Simulation summary

NbNi2, film with its surfaces parallel to the (001) planes, about 11 Å thick (on the ordered crystal's own axes) by DFT (r2SCAN) → N(E) within ~0.2 eV of E_F 0.596 states/eV per atom
TiCu3O4 [#8] by hybrid DFT (HSE06) → N(E) within ~0.2 eV of E_F 0.284 states/eV per atom
Ca2AuGa [#38] by TM → N(E) within ~0.2 eV of E_F 0.791 states/eV per atom, Fermi velocity averaged over the Fermi surface 4.375 10⁵ m/s
Ni5Ga2Si [#139], (100) face, 7.3 Å film by DFT (PBEsol) → N(E) within ~0.2 eV of E_F 0.731 states/eV per atom
CaHg2 [#191], (11-20) face, 4.9 Å film by r2SCAN+D3(BJ)-ATM+SOC (remark: doubtful) → N(E) within ~0.2 eV of E_F 0.755 states/eV per atom
Pd13Si2 [P-1], (100) surface, 9.7 Å film by r2SCAN+SOC → N(E) within ~0.2 eV of E_F 0.794 states/eV per atom
Ir4Al [#87] by hybrid DFT (HSE06) → N(E) within ~0.2 eV of E_F 0.570 states/eV per atom
Ni6SnTe2 [#107] by DFT (PBEsol) → N(E) within ~0.2 eV of E_F 0.625 states/eV per atom
Y2Au2Pb, film with its surfaces parallel to the (100) planes, about 8 Å thick by GAM (remark: doubtful) → N(E) within ~0.2 eV of E_F 0.631 states/eV per atom
HfAs [#63], (001) face, 17.5 Å film by optB86b-vdW → N(E) within ~0.2 eV of E_F 0.423 states/eV per atom
BaCaZn [#129], (110) face, 10.9 Å film by hybrid DFT (HSE06) → N(E) within ~0.2 eV of E_F 0.856 states/eV per atom
Ti3W [#63] by hybrid DFT (HSE06) → N(E) within ~0.2 eV of E_F 0.969 states/eV per atom
CaMgIn [Pnma], (001) surface, 4.4 Å film by AM05 → N(E) within ~0.2 eV of E_F 1.149 states/eV per atom
Ag2CrO2 [#164], (10-10) face, 7.6 Å film by MS-B86bl → N(E) within ~0.2 eV of E_F 0.319 states/eV per atom, spin polarization near the Fermi level 71.19 %, maximum local spin moment 2.831 μB
IrCo2Pt [#166], (11-20) face, 7.9 Å film by DFT (PBEsol) → N(E) within ~0.2 eV of E_F 1.517 states/eV per atom, spin polarization near the Fermi level -28.26 %, maximum local spin moment 1.937 μB
CoPd4Al5 [#123], (101) face, 5.8 Å film by DFT (r2SCAN) → N(E) within ~0.2 eV of E_F 0.410 states/eV per atom, spin polarization near the Fermi level -6.28 %, maximum local spin moment 0.743 μB
TaNiGa [#189] by DFT (r2SCAN) → N(E) within ~0.2 eV of E_F 0.413 states/eV per atom
La2RhGa [#11], (010) face, 7.8 Å film by DFT (r2SCAN) → N(E) within ~0.2 eV of E_F 0.860 states/eV per atom
ReTe2, (001) film, about 13 Å thick, with Se for the outermost Te by DFT (PBEsol) → N(E) within ~0.2 eV of E_F 0.706 states/eV per atom
Ta4Cr [I4/m] by r2SCAN+rVV10 → N(E) within ~0.2 eV of E_F 1.020 states/eV per atom
Ir2In3, film with its surfaces parallel to the (0001) planes, about 11 Å thick, with Cd for the outermost In by DFT (r2SCAN) → N(E) within ~0.2 eV of E_F 0.420 states/eV per atom
Ti4AuIn3 [#123], (110) face, 8.3 Å film by HISS → N(E) within ~0.2 eV of E_F 0.612 states/eV per atom
IrCo3 [#187], (11-20) face, 3.9 Å film by DFT (PBEsol) → N(E) within ~0.2 eV of E_F 1.379 states/eV per atom, spin polarization near the Fermi level -44.52 %, maximum local spin moment 1.957 μB
Sc3IrO [R-3c] by SG4 → N(E) within ~0.2 eV of E_F 1.018 states/eV per atom